At the DFT (PBEsol) level, SrAs₂Se₃S [P1, #1] (ordered, space group P1, 41% unlike pairs) shows a ΔE relative to the P1 ordered structure (54% unlike pairs) of 7.582 meV atom⁻¹.
At the DFT (PBEsol) level, Si₄AsN₃O₂ [P1, #1] (ordered, space group P1, 42% unlike pairs) shows a ΔE relative to the P1 ordered structure (54% unlike pairs) of -22.78 meV atom⁻¹.